Simulation summary

We ran r2SCAN+rVV10 on the Mössbauer hyperfine parameters of 119Sn in Sn2SeCl2 [R-3m] and found that its isomer shift against CaSnO3 or SnO2 (Sn) is 4.10 mm/s, its quadrupole splitting (Sn) is -0.10 mm/s, its field gradient Vzz (Sn) is 1.19 ×10²¹ V/m² and its field gradient's asymmetry (Sn) is 0.00. We ran r2SCAN+rVV10 on the Mössbauer hyperfine parameters of 119Sn in CaCdSnCl6 [P-31c] and found that its isomer shift against CaSnO3 or SnO2 (Sn) is 4.38 mm/s, its quadrupole splitting (Sn) is -0.04 mm/s, its field gradient Vzz (Sn) is 0.49 ×10²¹ V/m² and its field gradient's asymmetry (Sn) is 0.00.